First-principles data

Calculations on an isolated sheet of WMo₂Se₄Te₂ in Cm (1-layer slab) with TASK yield a theoretical band gap of 1.52 eV.
Calculations on the (11-20) surface of Cd3ZnSTe3 in R3m (6.6 Å film) with HSE06 yield a theoretical band gap of 2.34 eV.
Calculations on B8 AlP with r2SCAN yield a theoretical band gap of 0.00 eV. Experiment gives AlP (phase not stated) a band gap of 2.45 eV (approximate).
With SOGGA, we obtain for Pd₃Cd₄ in Immm a theoretical band gap of 0.00 eV.
Calculations on the RbMgCrBr₆(11-20) surface in P312 (10.0 Å thick) with HSE06 yield a theoretical band gap of 2.27 eV.
Calculations on Mg₃PdGa₂Al₃ in P-62m with HLE17 yield a theoretical band gap of 0.00 eV.
With WC, we obtain for Sc2Pd3PtZn3 in Cm a theoretical band gap of 0.00 eV.
With HSE06, we obtain for SrPdTe in I4₁md a theoretical band gap of 0.63 eV.